Simulation summary

* dried amorphous SiO2, with strained, exposed Si and 1.4 free OH per nm², C atom (in C2H5; bonded to 2 H and C, and to Si of the surface) of reacted AlEt3 (split into C4H10Al (on O) and C2H5 (on Si)), coverage 0.69 per nm²: r2SCAN ΔSCF on r2SCAN+rVV10 geometries (remark: not checked against measurements; one small patch, and a learned potential made the glass; the surface is metastable, as it has a lower form; other products may be lower) C 1s CLS (ref. C bonded to 2 H, C and Al in AlEt3 gas) 0.91 eV, initial-state part of the C 1s shift (relative to C bonded to 2 H, C and Al in gaseous AlEt3) 1.49 eV, final-state (screening) part of the C 1s shift (relative to C bonded to 2 H, C and Al in gaseous AlEt3) -0.58 eV
* acetylacetonate adsorbates on molybdenum (321), 1.67 nm² cell, acac: acetylacetonate: rev-vdW-DF2 eΦ at an adsorbate coverage of 0.6 per nm² 4.28 eV, mean Bader charge per adsorbate at 0.6 per nm² -1.70 e, eΦ at an adsorbate coverage of 1.2 per nm² 4.11 eV, mean Bader charge per adsorbate at 1.2 per nm² -1.72 e, eΦ at an adsorbate coverage of 1.8 per nm² 3.55 eV, mean Bader charge per adsorbate at 1.8 per nm² -1.47 e
* ZrO2:(Ga,F) in the polar Pca2₁ phase, 6.25% cation-site Ga and 3.12% anion-site F, stress-free, one quasi-random Zr30Ga2O62F2 cell, uniform polarization reversal through the tetragonal structure: r2SCAN+rVV10 (remark: this method missed its lab check; real films switch at far lower fields) forward-switching intrinsic Ec, from the steepest gradient of the energy–polarization path 7.7 MV/cm, intrinsic coercive field for backward switching, from the steepest slope of the energy path 5.0 MV/cm
* cleavage of the Zr(NH2)–NH2 bond in gas-phase Zr(NH2)2: r2SCAN-D4//ωB97X-D3(BJ) (remark: not checked against measurements; a ground state's spin is unsure) bond dissociation energy at 0 K 4.27 eV
* superlattice built from repeated rutile TiO2/SnO2 (100) bilayers, 2 and 1 cation planes in turn, stress-free: HSE06 on r2SCAN+rVV10 geometries (remark: not checked against measurements; the rutile cell can't hold a distortion that may lower it) ΔE relative to 0.667 TiO2 (rutile) + 0.333 SnO2 (rutile) 53.6 meV per formula unit
* HCl + GaCl2(PH2)(H2O) → PH3 + GaCl3(H2O) (in water), undissociated molecules at 1 mol/L in pure water, no explicit solvent: PBE0-D3(BJ)/SMD//B3LYP-D4 (remark: checked against only a few measurements) Gibbs free energy of reaction at 25 °C -62.5 kJ mol⁻¹
* 8-formula-unit perovskite SrHfO3 cell containing 1 Hf in place of Sr and 1 vacant Sr site, lowest arrangement found, stress-free, space group Pmm2, pseudocubic axes a ≤ b ≤ c: PBEsol on r2SCAN+rVV10 geometries (remark: not checked against measurements) average a-axis dynamical effective charge of oxygen -2.75 e, average O Born charge Z* parallel to b -2.65 e, mean oxygen Born dynamical charge along c -2.63 e
* SiF2 adsorbed on H-terminated Si(100)-(2×1) with one H per dimer atom, coverage 0.85 per nm², intact: rev-vdW-DF2//r2SCAN+rVV10 (remark: not checked against measurements; at best metastable, as a reacted form is lower in r2SCAN+rVV10) Ead (negative values indicate attraction to the surface) -0.27 eV
* an O vacancy holding one H in amorphous In-Zn oxide (In:Zn = 1:5), 17 sampled sites that can trap electrons, Fermi level at the conduction band minimum: HSE06 (remark: a learned potential made the glass; not checked against measurements) percentage of sites whose stable charge state is +1 100 %
* amorphous ternary oxide containing indium and gallium in a mole ratio of 2 to 1, O atom (bonded to 1 In and 2 Ga; 1.70 Å from the defect) at interstitial H (charge -1; as a hydroxyl; nearest metals Ga at 2.4 Å, In at 2.4 Å, Ga at 2.4 Å, In at 2.7 Å and Ga at 2.7 Å): LAK on r2SCAN geometries (remark: such values missed their lab check; a learned potential made the glass; the structure isn't a minimum in HSE06; metals trap two of the electrons, and in HSE06 such forms are almost never as stable as charge +1) ¹⁷O quadrupole coupling constant (C_Q) -3.59 MHz
* Ir(C2H4)2(acac)/NH3 thermal ALD of Ir on Ir(111) with an additional H2 pulse at the end of each cycle, doses: 10 Pa for 2 s then 100 Pa for 10 s then 100 Pa for 10 s, with 5 s purges, acac: acetylacetonate: a mean-field microkinetic model on rev-vdW-DF2 (worse than guessing on published processes) (remark: this model missed its lab check; the model has no sink for the precursor's carbon, so any that stays limits growth; no growth of Ir, with solid C favoured; that may be false, as this functional puts deposition too far uphill; not yet steady) net Ir gain per ALD cycle at a substrate temperature of 100 °C 0.029 atoms/nm²
* surface step NH3* + F* ⟶ NH2* + HF* on NiSi2(111) terminated by Si: optB88-vdW//rev-vdW-DF2 (remark: the same calculation in rev-vdW-DF2 missed its lab check; no saddle was found on the path; the top lies below the separated reactants or products) barrier along the proposed path, relative to the separately adsorbed reactants 0.98 eV
* uncovered (0001) face of ruthenium, Cl atom (in AlCl2; bonded to Al) of reacted AlCl3 (split into AlCl2 (on Ru) and Cl (on Ru)), coverage 0.99 per nm²: r2SCAN on r2SCAN+rVV10 geometries (remark: other products may be lower) Bader atomic charge q(Cl) in the electronic ground state -0.80 e, Bader atomic charge q(Cl) in the core-hole final state, hole charge counted -0.05 e, increase in the adsorbate's Bader electron population with the core hole (an overestimate of the charge transfer) 0.67
* hexagonal zirconium diboride (ZrB2) (space group P6/mmm), vacancy-mediated cobalt diffusion, on Zr's site, paired with a vacancy of Zr: r²SCAN (remark: not checked against measurements; an upper bound; a lower path may be missing; activation energies built on it missed their lab check) in-plane migration barrier, (001) plane 4.38 eV, E_saddle,max (solute hops) − E_min (solute–vacancy pair) 1.32 eV
* clean (110) facet of W, bis(cyclopentadienyl)dimethylhafnium adsorbed on a full inhibitor layer of pyridine (bound by pyridine → C5H4N* + ½ H2; 4.7 per nm²), 1.48 nm² cell: transition-state theory on optB88-vdW//r2SCAN+rVV10 (remark: not checked against measurements; with estimated vibrations) Arrhenius activation energy for molecular desorption (250 °C) 0.71 eV, log10 of the first-order rate constant for molecular desorption in s⁻¹ at 150 °C 9.4, log10 of the first-order rate constant for molecular desorption in s⁻¹ at 250 °C 11.0, log10 of the first-order rate constant for molecular desorption in s⁻¹ at 350 °C 12.1
* SiHOH* → SiOH* + H* on the Si-terminated (10-11) surface of hexagonal MoSi2: harmonic transition-state theory on optB88-vdW//rev-vdW-DF2 (remark: the same calculation in rev-vdW-DF2 missed its lab check on barriers; the saddle has no imaginary mode on a rigid slab) log10 of the forward rate constant in s⁻¹ at 200 °C 11.2, log10 of the forward rate constant in s⁻¹ at 300 °C 11.7, log10 of the forward rate constant in s⁻¹ at 400 °C 12.0, log10 of the backward rate constant in site⁻¹ s⁻¹ at 300 °C and unit coverages 8.3
* pair of neutral Ti and Rh atoms in vacuum, lowest electronic state found, the interaction energy over the bare nuclei's repulsion: scalar-relativistic r2SCAN (remark: not checked against measurements; r2SCAN's free Ti atom has a configuration that isn't the lowest in CCSD(T)) screening function of the repulsive pair potential at 0.9 Å 0.0109, screening function of the repulsive pair potential at 1 Å 0.00712, screening function of the repulsive pair potential at 1.1 Å 0.00458, screening function of the repulsive pair potential at 1.2 Å 0.00283, screening function of the repulsive pair potential at 1.3 Å 0.00161, screening function of the repulsive pair potential at 1.4 Å 0.000768
* the reaction cyclo[C(CH3)CH2CH2CH2CH2]* → cyclo[C(CH3)CH2CH2CH2CH]* + H* on Rh(211): RPBE//rev-vdW-DF2 (remark: not checked against measurements) ΔE_rxn (species adsorbed separately) -0.62 eV
* amorphous HfO2 with 6.7 OH per nm², (cyclopentadienyl)tris(dimethylamido)hafnium adsorbed on a full inhibitor layer of hexafluoroacetylacetone (enol) (bound by Hhfac + OH* → C5HO2F6* + H2O; 2.5 per nm²), less one molecule per cell,, 1.19 nm² cell: r2SCAN+rVV10 (remark: not checked against measurements; one patch of a glass that a learned potential made; the reference layer relaxed to a lower form) ΔE_ads for the molecularly adsorbed state (negative = stable) -1.02 eV
* cubic gallium antimonide (GaSb) (space group F-43m), Mn substituting for Ga at the (110) antiphase boundary, charge -1: PBEsol on r2SCAN geometries (remark: not checked against measurements) E_seg at the site nearest the fault plane, negative for binding 0.310 eV, E_seg at the most stable site near the fault, negative for binding -0.028 eV
* Cu2O(100) with 5.6 bridging OH/nm² (model of native copper oxide), reaction Mo(MeCp)(CO)2(NO) → Mo(CO)2(NO)* + MeCp* (Mo(MeCp)(CO)2(NO) = dicarbonyl(methylcyclopentadienyl)(nitrosyl)molybdenum), 1.43 nm² cell: optB88-vdW//r2SCAN+rVV10 (remark: not checked against measurements) reaction energy to the adsorbed products relative to the separated reactants (annealed surface) 0.67 eV
* surface product of MoCl5 + N-H* → N-MoCl4* + HCl on a-Si3N4 with 4.3 NH2 and 4.3 NH sites per square nanometer, reaction MoCl4* + H2 → MoHCl3* + HCl, 1.16 nm² cell: r2SCAN+rVV10 (remark: not checked against measurements; its edge-sharing tetrahedra may be unusually reactive; one patch of a glass that a learned potential made; the precursor's own reaction is doubtful; the slab has a lower form) barrier height measured from the adsorbed state 0.92 eV, energy of the transition state with respect to the separated reactants 0.84 eV, net reaction energy with reactants and products at infinite separation 0.94 eV, overall energy change from isolated reactants to isolated products (with annealing of the surface) 0.68 eV
* a-In2O3, In atom (neighbours O at 2.09, 2.13, 2.21, 2.22 and 2.40 Å; H at 2.00 Å; nearest metal In at 3.35 Å; 2.0 Å from the defect) at interstitial H (charge -1; as H on metal; nearest metals In at 2.0 Å, In at 2.0 Å, In at 2.6 Å, In at 2.8 Å and In at 3.4 Å): HSE06 on r2SCAN geometries (remark: such values missed their lab check, which had only other elements; a learned potential made the glass; usually not the lowest form at this charge) ¹¹⁵In quadrupole coupling C_Q (eQV_zz/h) 253 MHz, electric field gradient asymmetry parameter 0.47
* aq. reaction forming Hf(OH)3(OOH) plus Ti(OH)4 from H2O2 plus Ti(OH)3(OHf(OH)3), undissociated molecules at 1 mol/L in pure water, no explicit solvent: r2SCAN-D4/SMD//B3LYP-D4 (remark: checked against only a few measurements) Gibbs free energy of reaction at 25 °C 9.1 kJ mol⁻¹